TASK gives oxygen interstitial near the heterointerface of an amorphous SiO2 film on amorphous InGaZnO4 (0.4 Å into the amorphous InGaZnO4 from interface 2, bonded to 1 O + 1 Si at charge +1, bonded to 1 Si + 1 Zn at charge -2) (remark: one site in one model; a metastable level in HSE06; the glass itself may hold the carrier; the defect moves or rebonds away from this site; not converged with the cell's size; the same calculation in HSE06 missed its lab check) a transition level above valence band of amorphous InGaZnO4 (-1/-2) of 0.52 eV.
harmonic transition-state theory on RPBE//rev-vdW-DF2 gives N,N'-dimethylacetamidinate (Me-amd) dissociation Al(Me-amd)(C2H5)2* → Al(C2H5)2* + Me-amd* on Al/Ni-terminated NiAl(110) (Me-amd: N,N'-dimethylacetamidinate) (remark: the reactant is unbound in this method, so this means little) a log10 of the forward rate constant in s⁻¹ (200 °C) of 10.0, a log10 of the forward rate constant in s⁻¹ (300 °C) of 10.6 and a log10 of the forward rate constant in s⁻¹ (400 °C) of 11.0.
HSE06 on r2SCAN geometries gives an O atom (bonded to 1 Ga and 3 Zn; 2.79 Å from the defect) at interstitial H (charge -1; as H on metal; nearest metals In at 1.8 Å, Zn at 2.0 Å, Ga at 2.9 Å, Ga at 3.0 Å and Ga at 3.2 Å) in amorphous InGaZnO4 (remark: such values missed their lab check; a learned potential made the glass; usually not the lowest form at this charge; includes a lasting rearrangement of the glass) a quadrupole coupling C_Q of ¹⁷O of -3.09 MHz.
optB88-vdW//rev-vdW-DF2 gives dmap adsorbed on Al-terminated θ-CuAl2(001) precovered with 2.7 dmap per nm² (1.83 nm² cell, dmap: 1-dimethylamino-2-propoxide) (remark: the same calculation in rev-vdW-DF2 missed its lab check on clean surfaces; the surface itself rearranges; the layer rearranges into a higher form than its reference, and a lower one may exist; the search may have missed a lower arrangement of the layer; the clean surface's cell may differ in width) a change in adsorption energy from the clean surface (positive if weaker) of 1.99 eV.